Simulation summary

crystal & space group & case & method & remark & density of states within about 0.4 eV of the Fermi level [states/eV per atom] \\
\hline
BaNbP$_2$O$_8$ & C2/m & - & SCAN+rVV10 & doubtful: the average over energy may be far from the value at the Fermi level itself, and can even change the other way & 0.421 \\
rock-salt GaTe & Fm-3m & B substituting for Te, 1 in 16 & DFT-PBEsol & - & 0.353 \\